First-principles data

## zincblende CSi, Ca-for-C substitution, charge +2, Ca relaxed off the site, no free-carrier scattering, 1e20 defects/cm³
PBEsol (partly with r²SCAN force constants) + T-matrix and Boltzmann transport results
remark: the same calculation in r2SCAN missed its lab check on dopants that give free carriers; from a small supercell, whose images affect the defect strongly
mean phonon-defect scattering rate at 2 THz (mass perturbation only): 0.080 ns⁻¹
mean phonon-defect scattering rate at 3 THz (mass perturbation only): 0.47 ns⁻¹
mean phonon-defect scattering rate at 4 THz (mass perturbation only): 1.9 ns⁻¹
mean phonon-defect scattering rate at 6 THz (mass perturbation only): 20 ns⁻¹
mean phonon-defect scattering rate at 8 THz (mass perturbation only): 62 ns⁻¹
mean phonon-defect scattering rate at 12 THz (mass perturbation only): 27 ns⁻¹

## zincblende AlSb, Ta-for-Al substitution, neutral, 2 unpaired electrons, 1e20 defects/cm³
r²SCAN + T-matrix and Boltzmann transport results
remark: this method missed its lab check; leaves out scattering by the defect's spin or reorientation
mean phonon-defect scattering rate at 0.5 THz (mass perturbation only): 0.12 ns⁻¹
mean phonon-defect scattering rate at 1 THz (mass perturbation only): 4.3 ns⁻¹
mean phonon-defect scattering rate at 1.5 THz (mass perturbation only): 99 ns⁻¹
mean phonon-defect scattering rate at 2 THz (mass perturbation only): 44 ns⁻¹
mean phonon-defect scattering rate at 3 THz (mass perturbation only): 26 ns⁻¹

## rhombohedral GaInO₄Zn in R3m, No. 160, La-for-In substitution, ordered model, neutral, 1e20 defects/cm³
PBEsol (partly with r²SCAN force constants) + T-matrix and Boltzmann transport results
remark: the same calculation in r2SCAN missed its lab check; the real, disordered material conducts heat much less well
mean phonon-defect scattering rate at 3 THz (mass perturbation only): 3.5 ns⁻¹

## zincblende Ge₀.₅Si₀.₅, Co-for-Ge substitution, ordered model, neutral, 1 unpaired electron, 1e20 defects/cm³
r²SCAN + T-matrix and Boltzmann transport results
remark: this method missed its lab check; leaves out scattering by the defect's spin or reorientation; rough, as its electronic state depends on the k-points; the real, disordered material conducts heat much less well
mean phonon-defect scattering rate at 0.5 THz (mass perturbation only): 0.00034 ns⁻¹
mean phonon-defect scattering rate at 1 THz (mass perturbation only): 0.0058 ns⁻¹
mean phonon-defect scattering rate at 1.5 THz (mass perturbation only): 0.033 ns⁻¹
mean phonon-defect scattering rate at 2 THz (mass perturbation only): 0.14 ns⁻¹
mean phonon-defect scattering rate at 3 THz (mass perturbation only): 1.9 ns⁻¹
mean phonon-defect scattering rate at 4 THz (mass perturbation only): 4.4 ns⁻¹